Simulation summary

Calculations on a neutral Pt-on-Al antisite (next to 4 Pt and 3 Ru) in Ru3Pt4NiAl4 [Cm] (36-atom cell, from the pure elements) with r²SCAN+SOC (remark: doubtful: it includes the strain energy of another functional's geometry) yield an E_f of 1.53 eV.